Computed values

At the r²SCAN level, Pd3PtGeSi3 [P4mm] shows an average volume per atom of 14.7 Å³/atom.

According to r²SCAN, Cd3Zn2STe4 [Imm2] has a theoretical density of 5.515 g/cm³, a mean nearest-neighbour (NN) spacing of 2.668 angstrom, a cell parameter a of 4.412 angstrom, a lattice constant b of 4.413 angstrom, a unit cell dimension c of 31.25 angstrom and an average nearest-neighbor distance at the 4-coordinate Zn site of 2.662 angstrom.

At the HSE level, RuB [P-6m2] (+2.4% biaxial strain in the (11-20) plane) (remark: without LO-TO splitting) shows a maximum zone-center phonon frequency (no LO-TO splitting) of 507 1/cm.

According to r²SCAN, Pb3GeSe4 [P4/mmm] has a m_e* of 0.15 m0.

According to LDA, CsRbLi3I5 [Cm] (remark: doubtful: it includes the strain energy of another functional's geometry) has an E_mix (ref. Cs2Li3I5 and Rb2Li3I5, both C2/m) of 1.064 meV/atom.

According to r²SCAN, B2NP [Pmn21] has a hole effective mass m_h* harmonically averaged over directions of 0.353 m0.

According to v2-sregTM, Zr2VMn [R-3m] has a N(E) within ~0.4 eV of E_F of 1.012 states/eV per atom and a largest single-site spin moment (m_max) of 1.952 Bohr magnetons.

According to HSE, In4SSe [C2/m] (remark: doubtful: it includes the strain energy of another functional's geometry) has a formation energy per atom of -0.30 eV atom⁻¹.